orthorhombic AgCuNiSn (space group Ama2) by hybrid DFT (HSE06) (remark: doubtful: it includes the strain energy of another functional's geometry) → formation energy 0.0 eV per atom
trigonal Ta$_{3}$Nb$_{3}$W$_{2}$C$_{4}$ (space group P3m1), P on the C site (next to 3 Nb and 3 W), 1 in 16 by BEEF-vdW (remark: doubtful: it includes the strain energy of another functional's geometry) → substitution energy 1.8 eV